We ran r2SCAN on tetragonal Zr3NbRh2 [P4/mmm] and found that its electric field gradient V_zz at Nb is 9.97 ×10²¹ V/m², its (V_xx − V_yy)/V_zz at the Nb site is 0.00, its size of the Nb NMR quadrupolar coupling C_Q is 77.1 MHz, its highest pure quadrupole resonance frequency of niobium is 12.9 MHz, its electric field gradient V_zz at Rh is -5.91 ×10²¹ V/m² and its (V_xx − V_yy)/V_zz at the Rh site is 0.00.